Calculated properties

Y3IrPd2Al3 [P31m], Au substituting for Pd, 1 in 6
functional: DFT-LDA
remark: doubtful: it includes the strain energy of another functional's geometry
substitution energy: 0.12 eV

Ga2MgSiN4 [I-42m, #121], In_Ga defect, 1 in 10
functional: MS0
remark: doubtful: it includes the strain energy of another functional's geometry
substitution energy: 1.52 eV

PtHf6Se2 [P31m, #157], I_Se defect, 1 in 12
functional: DFT (PBEsol)
substitution energy: 2.21 eV

HgCdMg2Te4 [Amm2, #38], I_Te defect (next to 1 Cd, 1 Hg and 2 Mg), 1 in 16
functional: DFT (r2SCAN)
substitution energy: 0.57 eV